| compound | symmetry | system | functional | remark | result |
|---|---|---|---|---|---|
| normal Si–Si bond carrying an added O atom close to the Si(001)/Si4O5N2 interface | - | 0.1 Å into the amorphous Si4O5N2 from interface 2 | r2SCAN meta-GGA | one site in one model; one charge is only metastable; the same calculation in HSE06 missed its lab check | transition level above valence band of Si (+2/+1) -0.11 eV |
| clean Pd(111) | - | ordered monolayer of the amine C10H6F17N (R-NH2 → RNH2*, R = 1H,1H,2H,2H-perfluorodecyl), 3.81 molecules per nm², 1 per cell | optB88-vdW on rev-vdW-DF2 geometries | not checked against measurements; r2SCAN+rVV10's magnetism here may be an artefact; noisy by about 0.05 eV | work function of the uncoated surface 5.59 eV |
| Ni(cyclo[C(CHCH3)CHCHCHCH]) adsorbate on the Al-terminated Ni2Al3(10-11) slab | - | - | rev-vdW-DF2 | - | shortest bond from adsorbate Ni to surface Al 2.31 Å; shortest bond from adsorbate C to surface Al 2.11 Å; longest C-C bond length within the adsorbate 1.54 Å; longest Ni-C bond length within the adsorbate 2.31 Å |
| Rh(CH2CHCH2)(CO)2 + Cl2 → Rh(CH2CHCH2)Cl2(CO)2 (gas phase, oxidative addition) | - | - | ωB97X-D3(BJ) | - | Hirshfeld charge on the Rh in the product 0.38 e |
| Au | #225 | Zn replacing Au at the coherent twin interface with (111) twin plane | r²SCAN (VASP) | - | relaxation volume (far from the fault) -3.0 Å³ |
| V_O–H complex near the a-SiO2/a-InGaZnO4 interface | - | 1.5 Å into the amorphous SiO2 from interface 2 | HISS | one site in one model; one charge is only metastable; the passivant doesn't stay bonded at the defect; includes a wider rearrangement of the stack; an unsure charge correction; the same calculation in HSE06 missed its lab check | transition level above valence band of amorphous InGaZnO4 (+3/+1) 4.14 eV |
| Mo(PhEt)2 adsorbed on Mo(110) precovered with 4.6 H per nm² | - | 1.75 nm² cell, PhEt: ethylbenzene | optB88-vdW//rev-vdW-DF2 | the same calculation in rev-vdW-DF2 missed its lab check on clean surfaces | change in adsorption energy from the clean surface (positive if weaker) 0.10 eV |
| clean Pt(111) | - | one impact of a neutral 4 eV Xe atom, incident at 45° from the normal, on a line that passes 0.89 Å from Pt at the top and 1.11 Å from Pt at the top, slab at 0 K | r²SCAN molecular dynamics | not checked against measurements; one trajectory, not a mean | number of the slab's bonds left broken 0.00 |
| MgO | Fm-3m | N on O's site next to interstitial H, charge -1, spin 1/2, about Cs symmetry, nucleus: O with 1 H at 1.91 Å and 6 Mg at 2.02 to 2.26 Å, 1.91 Å from the atom with the most spin, mean of 2 alike | r²SCAN on HSE06 geometries | this charge is never the stable one; the sign means little, as η is near 1 | quadrupole coupling eQVzz/h of ¹⁷O 0.70 MHz |
| α-cristobalite SiO2(101) with 4.9 single silanols per nm² | - | band of the bend of CH bonded to two C and Ru (the 6th highest in wavenumber of 8 such; one mode per cell) at the reacting site after the step Ru(chd)(CO)3 → Ru(chd)(CO)2* + CO (chd = 1,3-cyclohexadiene), 1.6 nm² cell | r²SCAN+rVV10 | the product may have lower forms | share of the named motion in the band 76 % |
| gas-phase protolysis Mo((CH3)3CN)2(N(CH3)2)2 + HI → Mo((CH3)3CN)2(N(CH3)2)I + HN(CH3)2 | - | - | ωB97X-D3(BJ) | - | Mo-I distance (new bond in the first product) 2.64 Å; Mo-I Mayer bond order (new bond in the first product) 0.97; Hirshfeld charge on the Mo in the first product 0.66 e; H-N distance (new bond in the second product) 1.01 Å; H-N Mayer bond order (new bond in the second product) 0.98 |
| amorphous In-Zn oxide (In:Zn = 2:1) | - | In atom (bonded to 5 O and 1 H; to 6 O without the defect; 2.13 Å from the defect) at an O vacancy holding one H (charge +1; as H on metal; the missing O was bonded to 3 In and 1 Zn; nearest metals In at 1.9 Å, In at 2.3 Å, In at 2.3 Å, Zn at 2.7 Å and In at 3.3 Å) | HSE06 on r²SCAN geometries | such values missed their lab check, which had only other elements; a learned potential made the glass | quadrupole coupling C_Q of ¹¹⁵In -251 MHz |